Within hybrid DFT (HSE06), Sb3AsO6 (#4) is found to have a theoretical bandgap of 3.21 eV.

Within DFT (r2SCAN), Mg7SrP (#107) is found to have a calculated density of 2.26 g/cc, a decomposition energy (negative if stable) of 111 meV per atom, a cohesive energy of 2.14 eV per atom and a total density of states (TDOS) at EF of 0.32 per eV per atom.

Within hybrid DFT (HSE06), BaGaSnH (P3m1) is found to have a theoretical bandgap of 0.90 eV.

Within a calculation of effective masses (r2SCAN on HSE06's structure, without spin-orbit coupling), HfBa2S4 (#139) is found to have a mh* along the heaviest direction of 1.76 m_e, an energy separation between the highest and second-highest valence bands at the VBM k-point of 0.19 eV, a minimum interband spacing to the next-higher band over near-edge electron states of 0.93 eV, a minimum splitting between the top two valence bands near the VBM of 0.12 eV and a direction-averaged effective mass of electrons or holes, whichever is heavier (r2SCAN) of 1.03 m_e.

Within r2SCAN, from the optical spectrum, SrAu2Al2 (I4/mmm) is found to have a plasma frequency of the Drude term of 5.90 eV.

delta-YH2 (#225) was studied in DFT (r2SCAN), where its formation energy per atom equals -0.80 eV per atom. In experiments on YH2 (Fm-3m), the formation enthalpy is -0.788 eV/atom.

Mg3TeO6 (#146) was studied in DFT (r2SCAN), where its volume equals 10.6 Å³ per atom.

Sn5Cs (#191) (wavelength: 633, thickness: 10) was studied in PBEsol, for the best-conducting or the mean polarisation, where its energy ħω_pl of the lowest plasma resonance (highest-conductivity or mean polarisation) equals 10.35 eV.